{"compound": "Nb2CoCuSn2(11-20) surface", "space_group": "#156", "system": "6.5 Å slab", "method": "PBE", "remark": "doubtful: it includes the strain energy of another functional's geometry", "γ_surf [J/m²]": 1.3}
{"compound": "HfSiO4(110) surface", "space_group": "#216", "system": "8.7 Å slab", "method": "RPBE", "remark": "doubtful: it includes the strain energy of another functional's geometry", "γ_surf [J/m²]": 1.5}